* Be2Hg4Te5Se (space group Cm, No. 8): DFT-PBEsol formation enthalpy -0.23 eV/atom
* HfRhAu2 (space group P4/mmm): DFT-r2SCAN (remark: without LO-TO splitting) top zone-centre optical mode 176 cm⁻¹